FeAg (P4/mmm) | DFT (PBEsol) (remark: doubtful: the cell and its end members may not have kept one structure) | mixing energy relative to Ag and Fe in the Fm-3m structure 391.5 meV per atom
Fe3Ag (Pm-3m) | DFT (PBE) (remark: doubtful: it includes the strain energy of another functional's geometry) | mixing energy relative to Ag and Fe in the Fm-3m structure 230.3 meV per atom